Simulation summary

r2SCAN+D3(BJ) run on At2Hg (space group P42/nmc) finished: mean atomic volume = 43.8 Å³ per atom
DFT-HSE06 run on Al2CO (space group R-3m), biaxially strained by +2.25% in the (10-10) plane finished: calculated band gap = 1.44 eV